According to r2SCAN+rVV10, Sn4S6TeSe [R3m] (remark: doubtful: it includes the strain energy of another functional's geometry) has an energy of mixing from Sn2S3Se and Sn2S3Te in the R-3m structure of 4.257 meV/atom.